First-principles data

CuPt-type AgPd / DFT (PBEsol) / density of states N(E) averaged over approximately EF ± 0.2 eV: 0.471 states/eV per atom / mean Fermi speed: 6.726 10⁵ m/s / directionally averaged bare plasma frequency: 6.457 eV / in-plane Drude plasma frequency: 6.722 eV / unscreened plasma frequency along c: 5.892 eV / mean ρ0 × λ over crystal directions: 8.851 10⁻¹⁶ Ω m²
CsLi2P (Pmmn) / DD-RSH-CAM / calculated band gap Eg: 2.04 eV
ReMoS3Se (P3m1, #156) / r2SCAN+D3(BJ) / lowest zone-centre optic mode frequency (negative when imaginary): 28.75 cm⁻¹
TeO3 (R-3c), at 6 GPa / PET-OMAD-S (machine-learned potential) (remark: without LO-TO splitting) / highest-frequency Γ mode without LO–TO splitting: 762 cm⁻¹
GaSeI (C2/m, #12), using the AlSeI cell parameters / DFT-LDA / lowest zone-centre optic mode frequency (negative when imaginary): 27.85 cm⁻¹
magnesium hexafluorosilicate (Fm-3m, #225) / DFT (PBEsol) (remark: doubtful) / hole effective mass mh* harmonically averaged over directions: 2.743 m0
ZrGa7 (Fm-3m) / DFT-LDA (remark: doubtful) / density of states N(E) averaged over approximately EF ± 0.2 eV: 0.485 states/eV per atom
Al4ZnRh (I4_1/amd, #141) / r2SCAN meta-GGA / E_f: -0.41 eV per atom
SnCoMnTi (F-43m, #216) / HSE06 hybrid DFT / E_f: 0.12 eV per atom
Cd2Zn2S3Te (R3m), -3% biaxial strain in the (0001) plane / DFT (PBEsol) / lowest zone-centre optic mode frequency (negative when imaginary): 18.79 cm⁻¹
SrPbSO6 (P312) / DFT (PBEsol) (remark: without LO-TO splitting) / highest-frequency Γ mode without LO–TO splitting: 700 cm⁻¹
Rh7Co (Fm-3m, #225) / DFT-LDA (remark: not the ground state; doubtful) / volume per atom: 12.9 Å³/atom
gallium niobate (F-43m, #216), uniaxial strain ε = +1.5% along [110] / r2SCANh / calculated band gap Eg: 6.40 eV
Mg3Pb4S7 (R-3m) / DFT (PBEsol) (remark: without LO-TO splitting) / highest-frequency Γ mode without LO–TO splitting: 324 cm⁻¹
Al3Ir3TiHf2Mg3 (Imm2, #44), (001) plane strained biaxially by +1.5%, remaining dimensions unchanged / GLLB-SC / calculated band gap Eg: 1.44 eV
HfNb2Si2C5 (P3m1) / DFT (PBEsol) / E_f: 0.01 eV per atom